[DFT (r2SCAN)] CaMg2Al2 (I4/mmm): real part of the dielectric function at 633 nm = -10, imaginary part of the dielectric function at 633 nm = 15
[r2SCAN+rVV10] Sb3Te2S (P-3m1): real part of the dielectric function at 633 nm = 21, imaginary part of the dielectric function at 633 nm = 37